Computed values

LaAu2Zn2 (I4/mmm) was studied in WC, where its formation energy equals -0.6 eV per atom. Within HSE06, K2PbSe2O8 (R-3m) is found to have a formation energy of -1.2 eV per atom. Within N12, Al$_{3}$As$_{2}$GaP$_{2}$ (R3m, no. 160) is found to have a formation energy of -0.4 eV per atom. Au$_{2}$BaGaGe (I-4m2, no. 119) was studied in r2SCAN, where its formation energy equals -0.6 eV per atom. Within r2SCAN, SrSnAs (Cmcm) (remark: doubtful: it includes the strain energy of another functional's geometry) is found to have a formation energy of -0.7 eV per atom. Si2Te3S (Cm) was studied in LDA, where its formation energy equals -0.1 eV per atom. HfZr3N4 (Pmmm) was studied in HSE06 (remark: doubtful: it includes the strain energy of another functional's geometry), where its formation energy equals -1.8 eV per atom. Br$_{3}$FI$_{4}$ (Imm2, no. 44) was studied in HSE06+D3(BJ), where its formation energy equals -0.6 eV per atom. PbTa$_{5}$ (Cmmm, no. 65) was studied in rVV10, where its formation energy equals 0.2 eV per atom. Within SOGGA, As$_{3}$BiCd$_{2}$Sn$_{2}$ (C2, no. 5) is found to have a formation energy of 0.0 eV per atom. Within PET-MAD-S 1.6 (machine-learned potential), In$_{2}$Mg$_{3}$Pd$_{4}$ (P-3m1, no. 164) is found to have a formation energy of -0.6 eV per atom. BaFSe$_{2}$Y (P4/mmm, no. 123) was studied in HSE06 (remark: doubtful: it includes the strain energy of another functional's geometry), where its formation energy equals -2.8 eV per atom. GeS$_{3}$SeSn (Pm, no. 6) was studied in r²SCAN+D3(BJ), where its formation energy equals -0.4 eV per atom. Within BLYP, Ti2PtSi2 (P4/mbm) is found to have a formation energy of -0.7 eV per atom. CN$_{2}$Nb$_{2}$Ta (Cm, no. 8) was studied in HSE06 (remark: doubtful: it includes the strain energy of another functional's geometry), where its formation energy equals -1.0 eV per atom. AuCu$_{3}$Zn$_{4}$ (P4/mmm, no. 123) was studied in HSE06 (remark: doubtful: it includes the strain energy of another functional's geometry), where its formation energy equals -0.1 eV per atom. Within LDA, Cd$_{4}$PbS$_{3}$Se$_{2}$ (Imm2, no. 44) is found to have a formation energy of -0.6 eV per atom. Within LDA, CsRb2AgF4 (Imm2) is found to have a formation energy of -2.3 eV per atom. Within OFR2, Ag$_{4}$AlIn$_{3}$Sc$_{4}$ (Imm2, no. 44) (remark: doubtful: it includes the strain energy of another functional's geometry) is found to have a formation energy of -0.4 eV per atom. Within HSE06, Sc4LiMg (P-1) is found to have a formation energy of 0.0 eV per atom. Within N12, Mo$_{2}$N$_{3}$TiZr$_{6}$ (C2/m, no. 12) is found to have a formation energy of -0.8 eV per atom. Within vdW-DF-C09, ZrPtO4 (I41md) (remark: doubtful: it includes the strain energy of another functional's geometry) is found to have a formation energy of -2.2 eV per atom. Within TM, Cu$_{2}$GaInO$_{4}$ (Pnnm, no. 58) (remark: doubtful: it includes the strain energy of another functional's geometry) is found to have a formation energy of -1.2 eV per atom. Within PBEsol+D3, CdIn2GeN4 (I-42m) is found to have a formation energy of -0.2 eV per atom.